DFT results

transition-state theory on optB88-vdW//r²SCAN+rVV10 run on a-HfO₂ slab with 6.7 surface OH per nm², reaction O-H* + InMe3 → O-InMe2* + CH4 (InMe3 = trimethylindium) at a full inhibitor layer of aniline (bound by aniline + OH* → C6H6N* + H2O; 4.2 per nm²), less one molecule per cell,, 1.19 nm² cell, gas at 10 Pa (remark: not checked against measurements; one patch of a glass that a learned potential made; with estimated vibrations) finished: log10 of the site-normalised net rate (s⁻¹) at 150 °C, parallel reactions not considered = 1.8, log10 of the site-normalised net rate (s⁻¹) at 250 °C, parallel reactions not considered = 0.9, log10 of the site-normalised net rate (s⁻¹) at 350 °C, parallel reactions not considered = 0.4
transition-state theory on HSE06-D3(BJ)//r²SCAN+rVV10 run on amorphous WO3 with 4.1 OH per nm² (a model of tungsten's native oxide), reaction O-[C5H13O2Si]* + MoO2Cl2 → O-MoOCl2(O[C5H13O2Si])* at a full inhibitor layer of trimethoxy(propyl)silane (bound by Si(nPr)(OMe)3 + H* → SiC5H13O2* + CH4O; 2.0 per nm²), less one molecule per cell,, 1.46 nm² cell, gas at 10 Pa (remark: not checked against measurements; from a constrained structure, not a true saddle; one patch of a glass that a learned potential made; the product can fall back, so it assumes a further step that takes 1 s; with estimated vibrations) finished: log10 of the site-normalised net rate (s⁻¹) at 250 °C, parallel reactions not considered = -12.9, log10 of the site-normalised net rate (s⁻¹) at 400 °C, parallel reactions not considered = -13.2, log10 of the site-normalised net rate (s⁻¹) at 550 °C, parallel reactions not considered = -13.3
transition-state theory on HSE06-D3(BJ)//r²SCAN+rVV10 run on α-cristobalite SiO2(101) with 4.9 single silanols per nm², reaction Mo(PhEt)2 → Mo(PhEt)* + PhEt (Mo(PhEt)2 = bis(ethylbenzene)molybdenum), 1.63 nm² cell, gas at 10 Pa (remark: r2SCAN+rVV10 missed its lab check on sticking probabilities; a lower path may exist; the adsorbed product is no minimum; the products lie above the transition state) finished: log10 of the site-normalised net rate (s⁻¹) at 150 °C, parallel reactions not considered = -22.9, log10 of the site-normalised net rate (s⁻¹) at 250 °C, parallel reactions not considered = -17.8, log10 of the site-normalised net rate (s⁻¹) at 350 °C, parallel reactions not considered = -14.7, log10 of the site-normalised net rate (s⁻¹) at 450 °C, parallel reactions not considered = -12.8
transition-state theory on r²SCAN+rVV10 run on adsorbate-free (010) face of NiSi (Miller indices referred to the Pnma cell with b shortest), reaction [C4H9S]* + Ru(tmm)(CO)3 → [C4H9S]Ru(tmm)(CO)2* + CO (Ru(tmm)(CO)3 = tricarbonyl(trimethylenemethane)ruthenium) at a full inhibitor layer of butanethiol (bound by BuSH → C4H9S* + H*; 4.4 per nm²), 1.13 nm² cell, gas at 10 Pa (remark: not checked against measurements; a higher saddle may lie on the way; from a constrained structure, not a true saddle; the slab has a lower form; with estimated vibrations) finished: log10 of the site-normalised net rate (s⁻¹) at 150 °C, parallel reactions not considered = -28.8, log10 of the site-normalised net rate (s⁻¹) at 250 °C, parallel reactions not considered = -23.8, log10 of the site-normalised net rate (s⁻¹) at 350 °C, parallel reactions not considered = -20.4
transition-state theory on optB88-vdW//r²SCAN+rVV10 run on bare Mo(110) slab, reaction C2F3O* → CF3* + CO* at a full inhibitor layer of CF3COOH (bound by CF3COOH → C2OF3* + O* + ½ H2; 3.9 per nm²), 1.54 nm² cell (remark: r2SCAN+rVV10 missed its lab check on layers' densities and losses; faster ways of decomposing weren't searched; the product can fall back, so it assumes a further step that takes 1 s; the products may lie far above their lowest places; with estimated vibrations) finished: log10 of the site-normalised net rate (s⁻¹) at 150 °C, parallel reactions not considered = -15.3
transition-state theory on r²SCAN+rVV10 run on disordered RuO₂ layer on Ru(0001), with 3.8 OH per nm² (a model of ruthenium's native oxide), reaction HfCp2Cl2 → Hf(C5H5)Cl2* + C5H5* (with further changes of bonds; HfCp2Cl2 = dichlorobis(cyclopentadienyl)hafnium), 1.57 nm² cell, gas at 10 Pa (remark: this method missed its lab check on sticking probabilities; a lower path may exist; includes a rearrangement of the surface; one patch of a glass that a learned potential made; other bonds change too; the product can fall back, so it assumes a further step that takes 1 s; with estimated vibrations) finished: log10 of the site-normalised net rate (s⁻¹) at 150 °C, parallel reactions not considered = 2.7, log10 of the site-normalised net rate (s⁻¹) at 250 °C, parallel reactions not considered = 2.8, log10 of the site-normalised net rate (s⁻¹) at 350 °C, parallel reactions not considered = 0.2, log10 of the site-normalised net rate (s⁻¹) at 450 °C, parallel reactions not considered = -1.9
transition-state theory on optB88-vdW//r²SCAN+rVV10 run on TiN (100), bare, reaction GaMe3 → C3H8Ga* + H* (by C-H scission, on the surface's metal atoms; GaMe3 = trimethylgallium) at a full inhibitor layer of aniline (bound by aniline → C6H6N* + ½ H2; 4.5 per nm²), 1.78 nm² cell, gas at 10 Pa (remark: not checked against measurements; assumes that the H is carried off; from a constrained structure, not a true saddle; other bonds change too; with estimated vibrations) finished: log10 of the site-normalised net rate (s⁻¹) at 150 °C, parallel reactions not considered = -19.8, log10 of the site-normalised net rate (s⁻¹) at 250 °C, parallel reactions not considered = -16.4, log10 of the site-normalised net rate (s⁻¹) at 350 °C, parallel reactions not considered = -14.1
transition-state theory on r²SCAN+rVV10 run on bare W(110) slab, reaction [C8H17S]* + Hf(NMe2)4 → NMe2* + [C8H17S]Hf(NMe2)3 (Hf(NMe2)4 = tetrakis(dimethylamido)hafnium) at a full inhibitor layer of 1-octanethiol (bound by OctSH → C8H17S* + ½ H2; 6.1 per nm²), less one molecule per cell,, 1.48 nm² cell, gas at 10 Pa (remark: not checked against measurements; an inhibitor lifts off the surface, over an unknown barrier; from a constrained structure, not a true saddle; the final products' energy is unknown; with estimated vibrations) finished: log10 of the site-normalised net rate (s⁻¹) at 150 °C, parallel reactions not considered = -73.6, log10 of the site-normalised net rate (s⁻¹) at 250 °C, parallel reactions not considered = -60.8, log10 of the site-normalised net rate (s⁻¹) at 350 °C, parallel reactions not considered = -52.1
transition-state theory on rev-vdW-DF2//r²SCAN+rVV10 run on bare Cu(111) slab, reaction [C4H9S]* + HfCp(OMe)3 → OMe* + [C4H9S]Hf(C5H5)(OMe)2 (HfCp(OMe)3 = (cyclopentadienyl)trimethoxohafnium) at a full inhibitor layer of butanethiol (bound by BuSH → C4H9S* + ½ H2; 6.1 per nm²), less one molecule per cell,, 1.48 nm² cell, gas at 10 Pa (remark: not checked against measurements; from a constrained structure, not a true saddle; with estimated vibrations) finished: log10 of the site-normalised net rate (s⁻¹) at 150 °C, parallel reactions not considered = -38.2, log10 of the site-normalised net rate (s⁻¹) at 250 °C, parallel reactions not considered = -31.7, log10 of the site-normalised net rate (s⁻¹) at 350 °C, parallel reactions not considered = -27.2
transition-state theory on rev-vdW-DF2//r²SCAN+rVV10 run on bare Ru(0001) slab, reaction Ru(tmm)(CO)3 → Ru(tmm)(CO)2* + CO* (Ru(tmm)(CO)3 = tricarbonyl(trimethylenemethane)ruthenium) at a full inhibitor layer of butanoic acid (bound by nPrCOOH → C4H7O2* + ½ H2; 6.3 per nm²), 1.57 nm² cell, gas at 10 Pa (remark: not checked against measurements; a surface atom is drawn up, over an unknown barrier; from a constrained structure, not a true saddle; the final products' energy is unknown; the inhibitors move aside, over an unknown barrier; the top may be a constrained point on the way into the layer; with estimated vibrations) finished: log10 of the site-normalised net rate (s⁻¹) at 150 °C, parallel reactions not considered = -79.2, log10 of the site-normalised net rate (s⁻¹) at 250 °C, parallel reactions not considered = -64.3, log10 of the site-normalised net rate (s⁻¹) at 350 °C, parallel reactions not considered = -54.1
transition-state theory on HSE06-D3(BJ)//r²SCAN+rVV10 run on Cu2O(100) with 5.6 bridging OH per nm² (a model of copper's native oxide), carrying the product of CoCp(CO)2 → C7H4CoO2* + H* (by C-H scission), reaction Co(CO)2(C5H4)* + H2 → Co(CO)(C5H4)(H2)* + CO (with the co-reactant's H-H bond parted), 1.43 nm² cell, gas at 10 Pa (remark: not checked against measurements; a higher saddle may lie on the way; a spin crossing wasn't calculated; an approximate top, which may be no true saddle; its electronic state is in doubt; the precursor's own reaction is doubtful; with estimated vibrations) finished: log10 of the site-normalised net rate (s⁻¹) at 150 °C, parallel reactions not considered = -14.9, log10 of the site-normalised net rate (s⁻¹) at 250 °C, parallel reactions not considered = -11.3, log10 of the site-normalised net rate (s⁻¹) at 350 °C, parallel reactions not considered = -8.9, log10 of the site-normalised net rate (s⁻¹) at 450 °C, parallel reactions not considered = -7.1
transition-state theory on rev-vdW-DF2//r²SCAN+rVV10 run on Si(100)-(2×1), with one H on each dimer atom, carrying the product of Mo(PhEt)2 → Mo(PhEt)* + PhEt (with further changes of bonds), reaction MoH2(PhEt)* + H2 → MoH3(PhEt·H)*, 1.18 nm² cell, gas at 10 Pa (remark: not checked against measurements; a lower path may exist; the precursor's own reaction is doubtful; the product can fall back, so it assumes a further step that takes 1 s) finished: log10 of the site-normalised net rate (s⁻¹) at 150 °C, parallel reactions not considered = -17.4, log10 of the site-normalised net rate (s⁻¹) at 250 °C, parallel reactions not considered = -16.1, log10 of the site-normalised net rate (s⁻¹) at 350 °C, parallel reactions not considered = -15.3, log10 of the site-normalised net rate (s⁻¹) at 450 °C, parallel reactions not considered = -14.6